First-principles data

DFT (PBEsol) run on Ti4AlAg3 (I4/mmm) finished: bulk modulus = 127 GPa
SevenNet-0 (machine-learned potential) run on rubidium yttrium indium iodide (RbYIn2I6) (R3) finished: bulk modulus = 10 GPa
DFT (PBEsol) run on BaHfP2O8 (P-3m1) finished: bulk modulus = 71 GPa
DFT-LDA run on intermetallic Al8Cu3Ir (P422) finished: bulk modulus = 126 GPa
MACE-MPA-0 (machine-learned potential) run on intermetallic MoTaNbAl9 (Fmm2) finished: bulk modulus = 155 GPa
DFT (PBEsol) run on Al2SSe2 (Imm2) finished: bulk modulus = 31 GPa
MACE-MPA-0 (machine-learned potential) run on Sc4CNO2 (I4/mmm) finished: bulk modulus = 184 GPa
PET-OMat-S+D3(BJ) (machine-learned potential) run on In3Al2P3As2 (R3m) finished: bulk modulus = 68 GPa